Simulation summary

Compound & System & Functional & Remark & Result \\
\hline
hydrogen-terminated silicon (111) with one Si-H bond per top-layer atom & etch step (*Si)GeF3 + HCl(g) → *SiH + GeClF3(g) (HCl breaking the last Ge-Si back bond), 1.15 nm² cell & transition-state theory on HSE06-D3(BJ)//r2SCAN+rVV10 with a CCSD(T) cluster correction & r2SCAN+rVV10 missed its lab check on barriers; a lower path may exist & log10 of the reaction rate per free site in s⁻¹ from the gas phase at 1 Torr and 25 °C -33.4; log10 of the reaction rate per free site in s⁻¹ from the gas phase at 1 Torr and 250 °C -18.0; log10 of the reaction rate per free site in s⁻¹ from the gas phase at 1 Torr and 600 °C -9.6; log10 of the forward rate constant (s⁻¹) at 25 °C, starting from the adsorbed reactant -27.8; log10 of the forward rate constant (s⁻¹) at 250 °C, starting from the adsorbed reactant -10.9 \\
low-cristobalite SiO2(101) with 4.9 single silanol groups per square nanometre & reaction O-Hf(MeCp)2(OMe)* + H2S → O-Hf(MeCp)2(SH)* + MeOH (co-reactant's ligand exchange; following O-H* + Hf(MeCp)2Me(OMe) → O-Hf(MeCp)2(OMe)* + CH4; the grafted Hf is bonded to one O of the surface), 1.63 nm² cell & transition-state theory on HSE06-D3(BJ)//r2SCAN+rVV10 & r2SCAN+rVV10 missed its lab check on barriers; a higher saddle may lie on the way & log10 of the reaction rate per free site in s⁻¹ from the gas at 1 Torr and 100 °C -6.5; log10 of the reaction rate per free site in s⁻¹ from the gas at 1 Torr and 200 °C -4.7; log10 of the reaction rate per free site in s⁻¹ from the gas at 1 Torr and 300 °C -3.4; log10 of the reaction rate per free site in s⁻¹ from the gas at 1 Torr and 400 °C -2.5; base-10 logarithm of the rate constant (s⁻¹) at 100 °C, with the adsorbed state as the initial state -2.6; base-10 logarithm of the rate constant (s⁻¹) at 200 °C, with the adsorbed state as the initial state 0.5 \\